Simulation summary

4H-SiC, Ge-H pair (Ge_Si–H_i), quasi-cubic Si site, spin moment 1 μB in charge state 0 and 0 μB in charge state -1
functional: HSE06 + one-dimensional multiphonon theory
remark: one charge is never the lowest (negative U); the pair isn't bound at some charges; other routes probably dominate; such values missed their lab check badly, and real capture can be far faster
hole capture cross section by direct multiphonon emission at 300 K for the defect in charge state -1: 1.3e-17 cm²
hole capture cross section by direct multiphonon emission at 150 K for the defect in charge state -1: 2.1e-17 cm²
hole capture cross section by direct multiphonon emission at 450 K for the defect in charge state -1: 1.1e-17 cm²
Cp (300 K, direct multiphonon capture, defect charge q = -1 before capture): 1.1e-10 cm³/s
local Arrhenius activation energy of the cross-section for capturing a hole at charge -1, near 300 K: -0.01 eV